DFT results

Crystal, Space group, System, Method, Remark, Specific surface energy [J/m^2]
Ba2Zn(PO4)2, #14, (102) facet, DFT-r2SCAN, -, 0.45
Dy2Au3Ga5, #36, (010) facet, DFT-r2SCAN, -, 0.99
RuIn2, #123, (101) facet, DFT-r2SCAN, -, 1.22
Pb5Bi4, C2/m, (001) surface, r2SCAN+rVV10, -, 0.47
pyrochlore Ca2Ta2O7, -, (100) facet, DFT-r2SCAN, -, 1.66
LaZn11, #141, (111) facet, DFT-r2SCAN, -, 1.26
Ge3As2Te6, R-3m, (0001) surface, r2SCAN+rVV10, -, 0.17
Cu2ZnSnTeSe3, #1, (02-1) facet, r2SCAN+rVV10, may be polar, 0.57
Zr4O, #148, (0001) facet, DFT-PBEsol, -, 1.84
Cr5Si3, #140, "(112) facet, no spin", DFT-r2SCAN, -, 2.64
M-ErTaO4, -, (010) facet, DFT-r2SCAN, -, 0.80
Co3GaN, Pm-3m, (100) surface, DFT-r2SCAN, -, 1.47
Nb10Ge7, #162, (2-1-11) facet, DFT-r2SCAN, -, 1.96
NiOs, #123, "(101) facet, no spin", DFT-r2SCAN, -, 2.31
MnCo3, Fm-3m, (100) surface, DFT-r2SCAN, -, 2.46
Hf6C5O, #12, (131) facet, DFT-r2SCAN, -, 1.80
Zn2Fe3CrO8, #166, (01-15) facet, r2SCAN+U, -, 1.53
Nb2CP, #194, (20-21) facet, DFT-r2SCAN, -, 2.06
Hf3TiN, C2/m, (100) surface, DFT-r2SCAN, -, 2.25
Hf5Pb3B, #193, (21-30) facet, DFT-r2SCAN, -, 1.30
ScP5, P21/m, (10-1) surface, DFT-r2SCAN, -, 0.70
SbBr3, Pnma, (010) surface, r2SCAN+rVV10, -, 0.14
MgRh2Sb, #225, (110) facet, r2SCAN+rVV10, -, 1.02
Sc12Co6Te, #204, (211) facet, DFT-r2SCAN, -, 1.34
C15 ScNi2, -, "(331) facet, no spin", DFT-r2SCAN, -, 2.08
UTi3Tc4, #47, (101) facet, DFT-r2SCAN, -, 2.42
Sb2OSe2, #129, (111) facet, r2SCAN+D4, perhaps lowered by a distortion, 0.27
C15 ZrMo2, #227, (311) facet, DFT-r2SCAN, -, 2.73
Sc4Te4Se, #87, (130) facet, DFT-r2SCAN, -, 0.41
TlAgTe2, #129, (001) facet, DFT-r2SCAN, -, 0.17
MoMn2B4, #71, (013) facet, DFT-r2SCAN, -, 2.35
Cu2ZnIn2S5, #20, (101) facet, DFT-r2SCAN, -, 0.53